DFT results

Crystal  System  Method  Remark  Infrared intensity (per cell, field normal to the surface) [km/mol]
clean Ru(0001)  band of the skeletal bend at B bonded to two F and Ru (mixed with the Ru-F stretch of F bonded to B and Ru; the higher in wavenumber of 2 such; one mode per cell) at the reacting site before the step F* + BF2* → BF3 (earlier: BF3 dissociates at its bond to F), cell area 1.0 nm²  r2SCAN+rVV10  not checked against measurements  12